First-principles data

| formula | symmetry | case | method | remark | result |
|---|---|---|---|---|---|
| AlGa3In4Se8 | P-42m | Zn_In center, 1 in every 8 substituted | r²SCAN+rVV10 | - | electronic DOS in a window of about ±0.4 eV centered on the Fermi energy 0.080 states/eV per atom |
| BaP2Pd2Sr(11-20) surface | P-3m1 | 6.2 Å thick | HISS | - | electronic DOS in a window of about ±0.2 eV centered on the Fermi energy 0.410 states/eV per atom |
| stannite Cu2HgS4Sn | - | Zn_Hg center, 1 in every 4 substituted | HSE06 | doubtful: it includes the strain energy of another functional's geometry | substitution energy -1.3 eV |
| Fe4Ni5 | Immm | - | r²SCAN | - | V/N 11 Å^3/atom |